DFT results

With r²SCAN, we obtain for Fe4 Hf2 Sc1 Si4 (C2/m) a nearest-neighbour Fe–Si distance of 2.31 Å, a nearest-neighbour Hf–Si distance of 2.76 Å and a nearest-neighbour Sc–Si distance of 2.79 Å.